Computed values

SiF3 adsorbed on Ni/Si-terminated NiSi(111)
functional: rev-vdW-DF2
minimum Si-Si bond length between adsorbate and surface: 2.34 Å
longest F-Si bond length in the adsorbate: 1.60 Å

SiClF adsorbate on (021)-oriented C49 TiSi2 terminated by its Si plane (lattice constants a < c < b)
functional: rev-vdW-DF2
minimum Si-Si bond length between adsorbate and surface: 2.38 Å
intra-adsorbate F–Si bond length: 1.62 Å
intra-adsorbate Si–Cl bond length: 2.09 Å

SiHF/MoSi2(10-11) (hexagonal phase, Si termination)
functional: rev-vdW-DF2
minimum Si-Si bond length between adsorbate and surface: 2.44 Å
nearest-neighbour Si_ads–Mo_surf distance: 2.48 Å
intra-adsorbate F–Si bond length: 1.62 Å
intra-adsorbate Si–H bond length: 1.50 Å